compound, system, functional, remark, result
elementary step SiCl₃CH₃* → SiCl₂CH₃* + Cl* at the Co/Si-terminated (110) surface of CoSi₂, -, harmonic transition-state theory on rev-vdW-DF2, this method missed its lab check on barriers, "log10 of the rate constant of the forward reaction in s⁻¹ at 200 °C 5.6; log10 of the rate constant of the forward reaction in s⁻¹ at 300 °C 6.7; log10 of the rate constant of the forward reaction in s⁻¹ at 400 °C 7.4; lg(k_rev/s⁻¹) at 300 °C, site-normalised, unit coverages 0.0; log10 of the reactive sticking coefficient at 300 °C -5.7"
4-layer GaS slab in the AbbA/CaaC/AbbA/BccB stacking order, "bottom-up stacking notation, uppercase anions", r2SCAN+rVV10, not checked against measurements, interlayer adhesion energy per interface 15.55 meV/Å^2; potential step ΔV (upper minus lower vacuum) -10.3 mV; out-of-plane 2D polarisation (positive upwards) -0.091 pC/m